Within rev-vdW-DF2, an antiparallel bilayer of HfS2 on H-MoTe2 in AbA CbA stacking (sites lettered from the bottom, anions in capitals, strained to a common lattice) (remark: not checked against measurements; rough, as the gap is nearly or fully closed) is found to have an electrostatic potential step (vacuum above minus below) of -313.9 mV, an interlayer shear mode of rigid layers of 16.1 cm-1 and an interlayer breathing mode of rigid layers of 29.0 cm-1.
Within optB86b-vdW, a bilayer of H-MoSTe (Te-Mo-S from the bottom) on MoSe2 in AbA BaB stacking (sites lettered from the bottom, anions in capitals, strained to a common lattice) (remark: not checked against measurements) is found to have an electrostatic potential step (vacuum above minus below) of -1315.2 mV, an interlayer shear mode of rigid layers of 19.7 cm-1 and an interlayer breathing mode of rigid layers of 30.5 cm-1.